DFT results

Crystal, Symmetry, System, Method, Result
Li4MgZn12Ga12, I-43m, -, DFT-r2SCAN, D_calc 6.13 g/cc; energy above the convex hull of competing phases 70 meV atom⁻¹; E_coh 2.15 eV/atom; electronic DOS g(E_F) 0.24 per eV per atom
NaScSi, "P4/nmm, no. 129", -, DFT-r2SCAN, magnetization M 0.00 μB/atom
Ge4Ir3Ni, "Pm, no. 6", "(001) slab, no spin", DFT-r2SCAN, surface formation energy 1.69 J/m2
SrRu2O6, P-31m, -, "r2SCAN with the gap of HSE06, with independent particles", imaginary part of the film's refractive index at 365 nm 1.61; index of refraction of the film at 365 nm 1.77